Crystal  Method  Remark  Interfacial work of separation [J m-2]
SrGd2O4(001) [Pnma] with a MgCu2(110) [Fd-3m] overlayer  r2SCAN+rVV10  this method failed a lab check: work of separation  1.28